Task: estimate the r2SCAN+rVV10 result for Si on S's site in Ge4SeS3 (P-1) (an ordered alloy, on the 2i site with 3 Ge neighbours at a mean 2.44 Å).
Answer: shortest Si–Ge bond length, q = -1 2.45 Å, off-center displacement of Si (charge state -1) 0.15 Å, shortest Si–Ge bond length, q = -2 2.45 Å and off-center displacement of Si (charge state -2) 0.11 Å

Task: estimate the HSE06 result for Si on the Se site (Si$_{Se}$) in ordered GeSe$_{0.75}$S$_{0.25}$ (No. 2) (an ordered alloy, on the 2i site with 3 Ge neighbours at a mean 2.57 Å).
Answer: shortest Si–Ge bond length, q = +4 2.44 Å, off-center displacement of Si (charge state +4) 2.05 Å, shortest Si–Se bond length, q = +2 2.42 Å, off-center displacement of Si (charge state +2) 0.98 Å, shortest Si–Ge bond length, q = 0 2.46 Å and off-center displacement of Si (charge state 0) 0.19 Å